First-principles data

Crystal; System; Theory; Remark; Result
AlN(0001), with OH on three in four of the top Al atoms and H2O on the rest; "O atom (in C2H3O2; bonded to C; accepting 2 H bonds from O) of reacted acetic acid (split into C2H3O2 (on Al) and H (on O)), coverage 1.00 per nm²"; PBEsol ΔSCF on r²SCAN+rVV10 geometries; "its lab check passed, but had no case like this; the slab has an unscreened polarization field; the surface is metastable, as it has a lower form; the slab's own field lowers the top's lines by roughly 0.55 eV against the substrate's; other products may be lower"; BE(O 1s) relative to E_vac of the surface prior to adsorption (single-line experimental calibration) 537.03 eV
amorphous HfO2 with a surface OH density of 6.7 nm⁻²; "surface O atom (bonded to H and Hf, and to Hf of the adsorbate; accepting an H bond from O, donating an H bond to O; 2.5 Å below the adsorbate-free surface's top heavy atom; one of 2 alike) beside the adsorbed product of the step O-H* + O-Hf(NMe2)3* → (O)2Hf(NMe2)2* + HNMe2 (earlier: Hf(NMe2)4 binds at O-H and loses NMe2 as HNMe2), at a coverage of 0.84/nm²"; r²SCAN ΔSCF on r²SCAN+rVV10 geometries; "its lab check passed, but had no case like this; one small patch, and a learned potential made the glass; the product may have lower forms"; "BE(O 1s) relative to E_vac of the surface prior to adsorption (single-line experimental calibration) 535.91 eV; ΔE_B(O 1s) relative to the substrate line 1.57 eV; initial-state term of ΔE_B(O 1s) relative to the substrate line 0.76 eV; final-state term of ΔE_B(O 1s) relative to the substrate peak 0.81 eV"
α-cristobalite SiO2(101) with 4.9 single silanols per nm²; "O atom (in C4H12NO3Si; bonded to H and O; donating an H bond to O) of the adsorbed product of the step O-SiH2(NEt2)* + O3 → O-SiH2(NEtCHMe-OOOH)* (earlier: SiH2(NEt2)2 binds at O-H and loses NEt2 as HNEt2), coverage 0.61 per nm²"; r²SCAN ΔSCF on r²SCAN+rVV10 geometries; "its lab check passed, but had no case like this; the product may have lower forms; less sure, as electrons probably drifted into a level that the hole pulls down"; "BE(O 1s) relative to E_vac of the surface prior to adsorption (single-line experimental calibration) 539.40 eV; ΔE_B(O 1s) relative to the substrate line 1.42 eV; final-state term of ΔE_B(O 1s) relative to the substrate peak -0.26 eV"
OH-terminated anatase TiO2(001) (4.7 terminal OH nm⁻²); "surface O atom (bonded to Ti, and to Zr of the adsorbate; level with the adsorbate-free surface's top heavy atom) beside reacted Zr(NMe2)4 (turned into C8H26N4Zr (with H2 from the slab, on O)), at a coverage of 0.78/nm²"; PBEsol ΔSCF on r²SCAN+rVV10 geometries; "its lab check passed, but had no case like this; the real surface's full reconstruction is left out; other products may be lower"; "BE(O 1s) relative to E_vac of the surface prior to adsorption (single-line experimental calibration) 535.43 eV; ΔE_B(O 1s) relative to the substrate line -0.26 eV"